Calculated properties

Al$_2$NP (Pmn2$_1$, No. 31), 12 GPa
functional: B3LYP
calculated minimum direct energy gap: 1.733 eV

ordered Hf$_{0.5}$Ti$_{0.5}$O$_2$ (Pmn2$_1$, No. 31)
functional: HSE06 hybrid DFT
calculated VBM–CBM gap: 3.08 eV
observed: Hf0.5Ti0.5O2 (orthorhombic, Pbcn): optical gap 3.42 eV (film, annealed, indirect allowed transition, XPS Hf:Ti 0.38:0.62, optical absorption)

ordered In$_{0.25}$Ga$_{0.25}$Al$_{0.5}$N (R3m, No. 160)
functional: PET-OMAD-S (machine-learned potential)
volume: 11.9 Å^3/atom

cupric sulfide (P4$_2$/mmc, No. 131)
functional: r2SCAN meta-GGA
electronic density of states near the Fermi level (within about 0.4 eV): 0.400 states/eV per atom
Γ-point frequency of the computational cell's topmost phonon branch: 344.1 cm⁻¹

MgZn$_2$Cd$_4$O$_7$ (Imm2, No. 44)
functional: r2SCAN meta-GGA
ΔH$_f$: -1.52 eV/atom

V$_3$Mn$_6$AlGa$_2$ (Immm, No. 71)
functional: DFT-LDA
remark: doubtful: it includes the strain energy of another functional's geometry
E$_{mix}$ (ref. VMn$_2$Ga and VMn$_2$Al, both Fm$\bar{3}$m): 0.396 meV/atom

CdHfN$_2$ (I$\bar{4}$2d, No. 122)
functional: DFT (PBEsol)
static relative permittivity: 11.9

NaIn2SbTe2 (I-4m2)
functional: TM
calculated VBM–CBM gap: 0.57 eV